interstitial B at the Σ9 (221)[1-10] symmetric tilt grain boundary in fluorite CoSi2, 0.79 solute atoms per nm²; r2SCAN meta-GGA; minimum B-Co internuclear distance: 1.87 angstrom; minimum B-Si internuclear distance: 2.21 angstrom; Bader-analysis charge state of the boron solute (negative = electrons gained): -0.54 e; extra boundary-normal displacement of the grains compared with the clean boundary (positive = expansion): 0.08 angstrom